DFT results

ordered Mg0.5Zn0.5Se0.5S0.5 (R3m), n-type conduction / r2SCAN+SOC / absolute Seebeck coefficient S(T = 300 K) at doping level N = 1e+18 cm⁻³ -277 μV/K / absolute Seebeck coefficient S(T = 300 K) at doping level N = 1e+19 cm⁻³ -109 μV/K / absolute Seebeck coefficient S(T = 300 K) at doping level N = 1e+20 cm⁻³ -28 μV/K
Rb2GeSi3O9 (P63/m), electrons / HSE06+SOC / absolute Seebeck coefficient S(T = 300 K) at doping level N = 1e+18 cm⁻³ -388 μV/K / absolute Seebeck coefficient S(T = 300 K) at doping level N = 1e+19 cm⁻³ -198 μV/K / absolute Seebeck coefficient S(T = 300 K) at doping level N = 1e+20 cm⁻³ -59 μV/K
ZnPdTeO6 (P-31c), electrons / HSE06+SOC / absolute Seebeck coefficient S(T = 300 K) at doping level N = 1e+18 cm⁻³ -667 μV/K / absolute Seebeck coefficient S(T = 300 K) at doping level N = 1e+19 cm⁻³ -469 μV/K / absolute Seebeck coefficient S(T = 300 K) at doping level N = 1e+20 cm⁻³ -275 μV/K / absolute Seebeck coefficient S(T = 300 K) at doping level N = 1e+21 cm⁻³ -107 μV/K
barium orthotitanate (I4/mmm), n-type conduction / HSE06+SOC / absolute Seebeck coefficient S(T = 300 K) at doping level N = 1e+18 cm⁻³ -541 μV/K / absolute Seebeck coefficient S(T = 300 K) at doping level N = 1e+19 cm⁻³ -342 μV/K / absolute Seebeck coefficient S(T = 300 K) at doping level N = 1e+20 cm⁻³ -146 μV/K / absolute Seebeck coefficient S(T = 300 K) at doping level N = 1e+21 cm⁻³ -20 μV/K
Rb2PtC2 (P-3m1), n-type conduction / r2SCAN+SOC (remark: The undoped crystal's own electrons and holes change the coefficient by 10 μV/K or more up to 10¹⁹ per cm³ at 900 K, and the second set's often at heavier doping and lower temperature too. Those values hang on the gap, and on giving electrons and holes the same relaxation time. r2SCAN usually makes a gap too narrow. HSE06 gives these bands a gap of 1.49 eV) / absolute Seebeck coefficient S(T = 300 K) at doping level N = 1e+18 cm⁻³ -494 μV/K / absolute Seebeck coefficient S(T = 300 K) at doping level N = 1e+19 cm⁻³ -298 μV/K / absolute Seebeck coefficient S(T = 300 K) at doping level N = 1e+20 cm⁻³ -126 μV/K / absolute Seebeck coefficient S(T = 300 K) at doping level N = 1e+21 cm⁻³ -36 μV/K
Ba2Ca2BiSbO (I4mm), n-type conduction / HSE06+SOC / absolute Seebeck coefficient S(T = 300 K) at doping level N = 1e+18 cm⁻³ -304 μV/K / absolute Seebeck coefficient S(T = 300 K) at doping level N = 1e+19 cm⁻³ -131 μV/K / absolute Seebeck coefficient S(T = 300 K) at doping level N = 1e+20 cm⁻³ -41 μV/K
C9H7NaO7 (P-1), n-type conduction / r2SCAN+SOC (remark: The electrons are so heavy that they may hop rather than move in bands, which the calculation assumes) / absolute Seebeck coefficient S(T = 300 K) at doping level N = 1e+18 cm⁻³ -724 μV/K / absolute Seebeck coefficient S(T = 300 K) at doping level N = 1e+19 cm⁻³ -525 μV/K / absolute Seebeck coefficient S(T = 300 K) at doping level N = 1e+20 cm⁻³ -326 μV/K / absolute Seebeck coefficient S(T = 300 K) at doping level N = 1e+21 cm⁻³ -123 μV/K
BeSnP2 (I-42d), holes / HSE06+SOC / absolute Seebeck coefficient S(T = 300 K) at doping level N = 1e+18 cm⁻³ 448 μV/K / absolute Seebeck coefficient S(T = 300 K) at doping level N = 1e+19 cm⁻³ 264 μV/K / absolute Seebeck coefficient S(T = 300 K) at doping level N = 1e+20 cm⁻³ 118 μV/K / absolute Seebeck coefficient S(T = 300 K) at doping level N = 1e+21 cm⁻³ 40 μV/K
K4BeAs2 (R-3m), n-type conduction / HSE06+SOC / absolute Seebeck coefficient S(T = 300 K) at doping level N = 1e+18 cm⁻³ -331 μV/K / absolute Seebeck coefficient S(T = 300 K) at doping level N = 1e+19 cm⁻³ -150 μV/K / absolute Seebeck coefficient S(T = 300 K) at doping level N = 1e+20 cm⁻³ -41 μV/K
Na2UO4 (Pbam), holes / HSE06+SOC / absolute Seebeck coefficient S(T = 300 K) at doping level N = 1e+18 cm⁻³ 649 μV/K / absolute Seebeck coefficient S(T = 300 K) at doping level N = 1e+19 cm⁻³ 451 μV/K / absolute Seebeck coefficient S(T = 300 K) at doping level N = 1e+20 cm⁻³ 257 μV/K / absolute Seebeck coefficient S(T = 300 K) at doping level N = 1e+21 cm⁻³ 90 μV/K
SrAg2SnS4 (I222), mobile holes (h⁺) / HSE06+SOC / absolute Seebeck coefficient S(T = 300 K) at doping level N = 1e+18 cm⁻³ 395 μV/K / absolute Seebeck coefficient S(T = 300 K) at doping level N = 1e+19 cm⁻³ 205 μV/K / absolute Seebeck coefficient S(T = 300 K) at doping level N = 1e+20 cm⁻³ 65 μV/K
TaCoSi (Pnma), n-type conduction / HSE06+SOC / absolute Seebeck coefficient S(T = 300 K) at doping level N = 1e+18 cm⁻³ 10 μV/K / absolute Seebeck coefficient S(T = 300 K) at doping level N = 1e+19 cm⁻³ 10 μV/K / absolute Seebeck coefficient S(T = 300 K) at doping level N = 1e+20 cm⁻³ 8 μV/K / absolute Seebeck coefficient S(T = 300 K) at doping level N = 1e+21 cm⁻³ -14 μV/K
antiperovskite Ni3InN, mobile holes (h⁺) / HSE06+SOC / absolute Seebeck coefficient S(T = 300 K) at doping level N = 1e+18 cm⁻³ 8 μV/K / absolute Seebeck coefficient S(T = 300 K) at doping level N = 1e+19 cm⁻³ 8 μV/K / absolute Seebeck coefficient S(T = 300 K) at doping level N = 1e+20 cm⁻³ 8 μV/K / absolute Seebeck coefficient S(T = 300 K) at doping level N = 1e+21 cm⁻³ 9 μV/K
ordered CuGa0.5Al0.5S2 (I-4), mobile holes (h⁺) / r2SCAN+SOC / absolute Seebeck coefficient S(T = 300 K) at doping level N = 1e+18 cm⁻³ 548 μV/K / absolute Seebeck coefficient S(T = 300 K) at doping level N = 1e+19 cm⁻³ 354 μV/K / absolute Seebeck coefficient S(T = 300 K) at doping level N = 1e+20 cm⁻³ 192 μV/K / absolute Seebeck coefficient S(T = 300 K) at doping level N = 1e+21 cm⁻³ 92 μV/K
SrYCuTe3 (Cmcm), mobile holes (h⁺) / r2SCAN+SOC (remark: The undoped crystal's own electrons and holes change the coefficient by 10 μV/K or more up to 10¹⁹ per cm³ at 900 K, and the second set's often at heavier doping and lower temperature too. Those values hang on the gap, and on giving electrons and holes the same relaxation time. r2SCAN usually makes a gap too narrow. HSE06 gives these bands a gap of 0.97 eV) / absolute Seebeck coefficient S(T = 300 K) at doping level N = 1e+18 cm⁻³ 391 μV/K / absolute Seebeck coefficient S(T = 300 K) at doping level N = 1e+19 cm⁻³ 207 μV/K / absolute Seebeck coefficient S(T = 300 K) at doping level N = 1e+20 cm⁻³ 92 μV/K / absolute Seebeck coefficient S(T = 300 K) at doping level N = 1e+21 cm⁻³ 24 μV/K
LiBr·H2O (Cmcm), mobile holes (h⁺) / r2SCAN+SOC / absolute Seebeck coefficient S(T = 300 K) at doping level N = 1e+18 cm⁻³ 706 μV/K / absolute Seebeck coefficient S(T = 300 K) at doping level N = 1e+19 cm⁻³ 508 μV/K / absolute Seebeck coefficient S(T = 300 K) at doping level N = 1e+20 cm⁻³ 313 μV/K / absolute Seebeck coefficient S(T = 300 K) at doping level N = 1e+21 cm⁻³ 142 μV/K